Computed values

Formula	Space group	Method	Volume per atom [Å³/atom]
La3ScPt4	#123	PBEsol	22